Calculated properties

compound & symmetry & method & result \\
\hline
Ti$_3$Al & I4/mmm & r²SCAN & mean Bader charge (Ti) 0.42 e; mean Bader charge (Al) -1.25 e \\
MgCuIn$_2$ & Cmcm & r²SCAN & mean Bader charge (Mg) 1.52 e; mean Bader charge (Cu) -0.93 e; mean Bader charge (In) -0.30 e \\
Ba$_4$HfNb$_9$O$_{18}$ & P4/mmm & r²SCAN & mean Bader charge (Ba) 1.59 e; mean Bader charge (Hf) 2.66 e; mean Bader charge (Nb) 1.67 e; mean Bader charge (O) -1.34 e \\
SiO$_2$ & Cmcm & r²SCAN & mean Bader charge (Si) 3.38 e; mean Bader charge (O) -1.69 e \\